Computed values

[r²SCAN] KNaMnH6 in F-43m, no. 216: shear modulus (Hill average) = 10.34 GPa, Young's modulus (Hill average) = 26.34 GPa, highest zone-centre vibration of the computed cell = 1751 cm⁻¹, largest spin moment on one atom = 3.049 μB, Poisson's ratio (Hill average) = 0.273, longitudinal speed of sound in a polycrystal = 4.336 km/s
[PET-OMat-S (machine-learned potential)] Be2ZnCdSi4P8 in C2, no. 5: shear modulus (Hill average) = 45.07 GPa, Young's modulus (Hill average) = 113.6 GPa, highest zone-centre vibration of the computed cell = 615.1 cm⁻¹, energy of mixing from BeZnSi2P4 and BeCdSi2P4 in the Ama2 structure = -0.466 meV/atom, Poisson's ratio (Hill average) = 0.261, longitudinal speed of sound in a polycrystal = 6.735 km/s
[PBEsol] BaAsP2 in P-1, no. 2: shear modulus (Hill average) = 24.17 GPa, Young's modulus (Hill average) = 61.45 GPa, highest zone-centre vibration of the computed cell = 431.1 cm⁻¹, energy of mixing from BaP3 and BaAs3 in the C2/m structure = 11.86 meV/atom, Poisson's ratio (Hill average) = 0.271, longitudinal speed of sound in a polycrystal = 4.096 km/s
[MACE-MPA-0 (machine-learned potential)] YSc2WHf3N8 in C2/m, no. 12: shear modulus (Hill average) = 132.8 GPa, Young's modulus (Hill average) = 327.7 GPa, highest zone-centre vibration of the computed cell = 623.1 cm⁻¹, energy of mixing from Sc3WHf3N8 and Y3WHf3N8 in the R-3m structure = 17.26 meV/atom, Poisson's ratio (Hill average) = 0.233, longitudinal speed of sound in a polycrystal = 6.497 km/s
[rigid-ion Morse (force field)] Sr2SiO4 in P2_1/m, no. 11: shear modulus (Hill average) = 17.35 GPa, Young's modulus (Hill average) = 46.51 GPa, Poisson's ratio (Hill average) = 0.341, longitudinal speed of sound in a polycrystal = 4.213 km/s, transverse speed of sound in a polycrystal = 2.072 km/s, elastic Debye temperature = 276.7 K
[PET-OMat-S (machine-learned potential)] La3Cu4Al3In in R3m, no. 160: shear modulus (Hill average) = 27.91 GPa, Young's modulus (Hill average) = 74.02 GPa, highest zone-centre vibration of the computed cell = 327.5 cm⁻¹, energy of mixing from La3Cu4Al4 and La3Cu4In4 in the I-43m structure = 2.076 meV/atom, Poisson's ratio (Hill average) = 0.326, longitudinal speed of sound in a polycrystal = 4.199 km/s
[SevenNet-0 (machine-learned potential)] Co7PdNi2 in P3m1, no. 156: shear modulus (Hill average) = 63.66 GPa, Young's modulus (Hill average) = 169.9 GPa, elastic constant C11 = 256.1 GPa, elastic constant C12 = 148.1 GPa, elastic constant C13 = 98.27 GPa, elastic constant C33 = 337.0 GPa
[PET-OMAD-S (machine-learned potential)] Ba2HfSe4 in I4/mmm, no. 139: shear modulus (Hill average) = 24.43 GPa, Young's modulus (Hill average) = 63.23 GPa, elastic constant C11 = 108.9 GPa, elastic constant C12 = 20.01 GPa, elastic constant C13 = 26.52 GPa, elastic constant C33 = 96.96 GPa
[MEAM (force field)] MnFe5Ni6 in C2/m: shear modulus (Hill average) = 54.21 GPa, Young's modulus (Hill average) = 147.5 GPa, Poisson's ratio (Hill average) = 0.361, longitudinal speed of sound in a polycrystal = 5.499 km/s, transverse speed of sound in a polycrystal = 2.566 km/s, elastic Debye temperature = 380.7 K
[PET-OMat-S (machine-learned potential)] TiNbAl6 in C2/m: shear modulus (Hill average) = 85.60 GPa, Young's modulus (Hill average) = 205.6 GPa, Poisson's ratio (Hill average) = 0.201, longitudinal speed of sound in a polycrystal = 7.621 km/s, transverse speed of sound in a polycrystal = 4.661 km/s, elastic Debye temperature = 608.8 K
[MACE-MPA-0 (machine-learned potential)] Ca2Ta2NiPd11 in I4/mmm, no. 139: shear modulus (Hill average) = 60.54 GPa, Young's modulus (Hill average) = 159.5 GPa, highest zone-centre vibration of the computed cell = 240.1 cm⁻¹, energy of mixing from CaTaPd6 and CaTaNi6 in the P4/mmm structure = 36.91 meV/atom, Poisson's ratio (Hill average) = 0.317, longitudinal speed of sound in a polycrystal = 4.624 km/s
[MACE-MPA-0 (machine-learned potential)] Y2TaNbSe8 in C2, no. 5: shear modulus (Hill average) = 10.29 GPa, Young's modulus (Hill average) = 28.85 GPa, highest zone-centre vibration of the computed cell = 208.9 cm⁻¹, energy of mixing from YNbSe4 and YTaSe4 in the C2/c structure = 1.695 meV/atom, Poisson's ratio (Hill average) = 0.402, longitudinal speed of sound in a polycrystal = 3.255 km/s